crystal; space group; system; theory; remark; result; experiment
TaNbW2S5O3; #8; -; r²SCAN; -; "density of states N(E) averaged over approximately EF ± 0.4 eV 0.332 states/eV per atom; energy relative to the composition-weighted average of TaNbW2O8 and TaNbW2S8 in their Cmm2 forms 126.8 meV per atom"; -
ordered Ga0.5Al0.5P; #115; neutral phosphorus-on-aluminum antisite defect, 32-atom cell, from the pure elements; AM05; doubtful: it includes the strain energy of another functional's geometry; defect formation energy 3.0 eV; -
CdTeMoO6; #113; nanosheet, 1 layer; GGA-PBE; -; calculated minimum direct band gap 3.288 eV; bulk CdTeMoO6 (tetragonal, P-421m): band gap 3.59 eV
ScCu3; #139; (100)-oriented surface, 3.9 Å film; DFT-LDA; -; density of states N(E) averaged over approximately EF ± 0.2 eV 0.754 states/eV per atom; -
Sn2PtS4Se2; #12; nanosheet, 2 layers; PBE+D3(BJ); -; "mean NN distance 2.493 Å; thickness excluding van der Waals radii 8.725 Å; mean layer spacing 5.656 Å"; -
CsKAs2F12; #2; silicon at the arsenic position, 16.7% Si; GGA-PBEsol; -; "a 5.062 Å; lattice parameter b 5.080 Å; lattice constant c 10.28 Å; average distance from the impurity site to the 6 nearest atoms 1.692 Å; volumetric strain based on volume per atom -0.682 %"; -
PtPdSi2; #26; (110)-oriented surface, 9.2 Å film; GGA-PBEsol; -; E_vac − EF 4.9 eV; -
4H-tin(IV) sulfide; -; nanosheet, 1 layer; PBEsol+D3(BJ); -; ionization energy 6.7 eV; SnS2 (P-3m1): ionisation energy 6.44 eV (single crystal, 300 K, slight surface contamination, possible band bending, XPS)
Co2ZrSi2; I4/mmm; Ni substituting for Co, 1 in 10; GGA-PBEsol; -; density of states N(E) averaged over approximately EF ± 0.4 eV 0.593 states/eV per atom; -
Al2InB3Sb6; #8; -; r2SCAN+rVV10; -; density of states N(E) averaged over approximately EF ± 0.4 eV 0.081 states/eV per atom; -
WMoO4; Cm; -; CHGNet 0.3.0+D3(BJ) (machine-learned potential); -; "isotropic shear modulus μ (Hill approximation) 12.84 GPa; E_Hill 35.86 GPa; isotropic Poisson ratio (VRH) 0.397"; -
ordered InP0.75As0.25; #8; (010)-oriented surface, 6.3 Å film; PET-MAD-S 1.6 (machine-learned potential); -; surface energy 0.7 J/m²; -